Computed values

According to r2SCAN, In substituting for Zn in Ba2ZnNAs (P21/m) (1 in 8) has an a-axis length of 7.186 Å, a lattice constant b of 4.200 Å, a c of 9.269 Å, a mean separation between the doped site and its nearest neighbour (NN) of 2.110 Å and a change in average atomic volume of 1.240 %.
According to LDA, a neutral N interstitial defect in FeRh4 (I4/mmm, No. 139) (rhodium-rich, 25 atoms/cell) (remark: not the ground state; doubtful: it includes the strain energy of another functional's geometry) has a defect formation energy of -0.85 eV.
According to r2SCAN+SOC, a (100)-oriented NbPd surface (C2/m, No. 12) (thickness t = 4.5 Å) has a surface energy σ of 1.85 J/m2.
According to r2SCAN, a neutral P-on-Ga antisite (site 4 of 4) in Ga4AlP2As3 (Imm2) (50-atom cell) has a calculated largest energy gap near the Fermi level of 0.650 eV and a calculated energy gap between occupied and unoccupied states of 0.411 eV.
At the PBEsol level, Fe2Pt2Cu5Ni (Pm, No. 6) shows an average volume per atom of 12.3 A^3/atom.
According to r2SCAN, the (100) surface of Cs2SbOF5 (I4mm) (9.5 Å film) has an ionization potential of 6.32 eV.
According to PBEsol, a (100)-oriented RbMnSe2 surface (I-4m2, No. 119) (thickness t = 3.9 Å) has an average nearest-neighbor distance of 2.528 Å, a separation of the film's two opposite outermost atomic planes of 4.720 Å and a shortest interatomic distance of 2.221 Å.
According to r2SCAN, Br-site I (site 1 of 3) in K2CuBr3 (Pnma, No. 62) (1 out of 24) has an energy of substitution of 0.59 eV.
At the PBEsol level, Nb3W2Mo (P4/mmm, No. 123) shows an average volume per atom of 16.4 A^3/atom.
According to HSE06, a neutral Sc vacancy (next to 4 S and 2 Se) in Sc4SeS3 (Pm-3m) (32-atom cell, from the pure elements) (remark: doubtful: it includes the strain energy of another functional's geometry) has a defect formation energy of 0.20 eV.
At the optPBE-vdW level, Ta2NbMo9 (Immm, No. 71) shows a D(E) averaged from about 0.4 eV below to about 0.4 eV above EF of 0.539 states/eV per atom and an excess enthalpy over a mechanical mixture of Fm-3m NbMo3 and Fm-3m TaMo3 of -0.189 meV per atom.
At the HSE06 level, LaCoPdSb2 (P4/nmm) (remark: doubtful: it includes the strain energy of another functional's geometry) shows an E_form of -0.82 eV per atom.